First-principles data

FeGa2Se4 [P-42m] by r2SCAN and PBEsol+U => highest thickness-shear piezoelectric coupling K² 0.1 %, maximum effective transverse piezoelectric stress constant of a clamped thin film 0.11 C/m2, highest figure of merit for piezoelectric energy harvesting 0.1 GPa
gadolinite-(Y) (Be2FeO10Si2Y2) by r2SCAN+U and HSE06 => frequency of the highest polar LO mode 1106 1/cm
CsPb [I41/acd], at 300 K by DFT (r2SCAN) => lattice thermal conductivity 0.19 W/m-K, lattice contribution to thermal conductivity in the isotopically pure limit 0.19 W/m-K, κL at 100 nm grain size 0.17 W/m-K, phonon thermal diffusivity 0.22 mm²/s, volumetric heat capacity at constant volume 0.84 MJ/(m³ K), heat-capacity-weighted relative anharmonic linewidth (% of phonon frequency) 5.6
As2CuO7Sr [P21/c] by r2SCAN and HSE06 => frequency of the highest polar LO mode 932 1/cm
F2O6P2Sn [P-3] by r2SCAN+rVV10 => theoretical direct band gap with SOC 5.63 eV
BeHg3Se4 [I-42m] by r2SCAN+rVV10 => volume per atom 25.3 Å³/atom
NbO2 (niobium(IV) oxide) [P21/c] by DFT (r2SCAN) => vibrational Helmholtz free energy at 50 K 69 meV atom⁻¹, vibrational Helmholtz free energy at 100 K 68 meV atom⁻¹, vibrational Helmholtz free energy at 200 K 61 meV atom⁻¹, vibrational Helmholtz free energy at 298 K 48 meV atom⁻¹, vibrational Helmholtz free energy at 600 K -30 meV atom⁻¹, vibrational Helmholtz free energy at 1000 K -188 meV atom⁻¹
CrO7SbY2 [Imma], at 600 K by r2SCAN+U => intragrain lattice thermal conductivity along a for a grain size of 100 nm 1.9 W/m-K, lattice contribution to the thermal conductivity along b within one grain of size 100 nm 2.1 W/m-K, κL ∥ c (within one 100 nm grain) 1.8 W/m-K